Computed values

CoNiO$_{2}$ in P2/m, (100)-plane biaxial strain: +2.4% by GGA-PBE => lattice constant a 2.960 Å, lattice constant b 2.965 Å, lattice constant c 4.355 Å, density 6.498 g/cm³, mean distance to the nearest neighbour 2.095 Å, shortest distance from Co to its first shell of neighbours 2.095 Å
Ga4SeS3, sheet by r2SCAN+D3(BJ) => hole mass (harmonic mean over directions) 3.800 m_e
defect chalcopyrite CdGa2Se4 in I-4, -0.75% biaxial strain in the (110) plane by r²SCAN => hole mass (harmonic mean over directions) 0.376 m_e, energy relative to the unstrained cell 0.851 meV/atom, mean in-plane stress, positive in tension -0.579 GPa
Ti$_{2}$ZrMoC$_{4}$ in C2/m by GGA-PBE => formation energy -0.7 eV/atom
B2 CoAl in Pm-3m, -0.5% biaxial strain in the (110) plane by r²SCAN => density of states within about 0.2 eV of the Fermi level 0.352 states/eV per atom, mean Fermi velocity 3.285 10⁵ m/s, energy relative to the unstrained cell 0.807 meV/atom, mean in-plane stress, positive in tension -2.311 GPa
ZnGaPS in R3m, (0001)-plane biaxial strain: -1% by GGA-PBEsol => lowest optical phonon at the zone centre (negative if imaginary) 68.72 cm⁻¹, mean electronic relative permittivity 8.123, long-wavelength refractive index (mean over directions) 2.850
ordered Hf$_{0.75}$Zr$_{0.25}$N in Pm$\bar{3}$m by r²SCAN => Poisson's ratio (Hill average) 0.252, longitudinal speed of sound in a polycrystal 6.468 km/s, transverse speed of sound in a polycrystal 3.723 km/s, elastic Debye temperature 543.4 K
ZrGeSi$_{2}$O$_{8}$ in P2/m, (100)-plane biaxial strain: -1% by GGA-PBE => volume 10 Å³/atom
BaCu$_{2}$PI in I4mm by GGA-PBE => computed smallest direct gap 0.647 eV
HfZr$_{2}$TiN$_{4}$ in C2/m, ε = +2% along [001], all other strain components zero by rev-vdW-DF2 => density of states within about 0.2 eV of the Fermi level 0.388 states/eV per atom
AuCu3Sn4 in P2/m by MACE-MPA-0 (machine-learned potential) => volume 21 Å³/atom
Hg5Se4Te in I-4m2 by PET-MAD-S 1.6 (machine-learned potential) => bulk modulus 44 GPa
Hf$_{3}$C$_{2}$N in C2/m by r²SCAN => lattice constant a 14.15 Å, lattice constant b 3.249 Å, lattice constant c 6.507 Å, density 13.08 g/cm³, mean distance to the nearest neighbour 2.284 Å, β of the conventional cell 103.3 °
HfO$_{2}$, freestanding sheet, with the lattice vectors of PtO$_{2}$ by HSE06@PBE => computed band gap 6.6 eV
Zr3C in R-3c by MACE-MPA-0 (machine-learned potential) => shear modulus (Hill average) 42.60 GPa, Young's modulus (Hill average) 114.5 GPa, elastic constant C11 175.3 GPa, elastic constant C12 92.06 GPa, elastic constant C13 91.47 GPa, elastic constant C33 202.7 GPa
beta-Cu$_{2}$HgI$_{4}$ by PET-OMAD-S (machine-learned potential) => formation energy -0.3 eV/atom
ordered Ge$_{0.75}$Sn$_{0.25}$ in P3m1 by PET-OMAD-S (machine-learned potential) => formation energy 0.1 eV/atom
Au$_{2}$AlSn in P$\bar{6}$m2, -1.5% [0001] uniaxial strain by GGA-PBEsol => density of states within about 0.2 eV of the Fermi level 0.287 states/eV per atom, mean Fermi velocity 10.75 10⁵ m/s
PBr$_{3}$ in P6$_{3}$, (0001)-plane biaxial strain: +0.5% by PET-OMat-S+D3(BJ) (machine-learned potential) => volume 33 Å³/atom
Cs2SnF6 in P-3m1 by SevenNet-0 (machine-learned potential) => formation energy -2.7 eV/atom
In$_{8}$Te$_{2}$Se$_{3}$S$_{3}$ in P3m1 by PET-MAD-S 1.6+D3(BJ) (machine-learned potential) (remark: without LO-TO splitting) => highest zone-center phonon frequency 266 cm-1
MnCoO$_{2}$ in I4$_{1}$/amd by MACE-MPA-0 (machine-learned potential) => lowest optical phonon at the zone centre (negative if imaginary) 123.5 cm⁻¹
NaAg$_{3}$I$_{4}$ in P$\bar{4}$3m, (001)-plane biaxial strain: +0.75% by GGA-PBEsol => hole mass (harmonic mean over directions) 0.527 m_e, energy relative to the unstrained cell 0.142 meV/atom, mean in-plane stress, positive in tension 0.097 GPa
ordered Mg$_{0.5}$Zn$_{0.5}$O in P$\bar{4}$m2, [110], [001] shear strain component = +5.4% by PET-OMat-S (machine-learned potential) => energy relative to the unstrained cell 7.915 meV/atom, shear stress 3.856 GPa
BaCa$_{3}$Mn$_{4}$F$_{16}$ in Cm by PBE+U => lattice constant a 19.34 Å, lattice constant b 4.099 Å, lattice constant c 11.18 Å, β of the conventional cell 124.9 °
NbTi3Si2Ge2 in Pmmm by GGA-PBE => volume 16 Å³/atom
Ba$_{2}$BiNbO$_{6}$ in P4/mmm by r2SCAN+D3(BJ)-ATM => formation energy -2.6 eV/atom
Cu$_{5}$NiSn$_{2}$ in Amm2, (010) plane strained biaxially by -3%, remaining dimensions unchanged by PET-OMat-S (machine-learned potential) => energy relative to the unstrained cell 23.09 meV/atom, mean in-plane stress, positive in tension -9.595 GPa
NiAgCu$_{4}$ in R$\bar{3}$m by r²SCAN => density of states within about 0.2 eV of the Fermi level 0.438 states/eV per atom
Fe$_{3}$Cu$_{5}$ in Pmm2 by EAM (force field) => volume 12 Å³/atom
ZrTiCo$_{2}$Bi$_{2}$ in P$\bar{4}$m2, with the lattice vectors of ZrTiCo$_{2}$Sb$_{2}$ by r²SCAN (remark: without LO-TO splitting) => highest zone-center phonon frequency 276 cm-1
TiNI, freestanding sheet by GGA-PBEsol => computed band gap 0.0 eV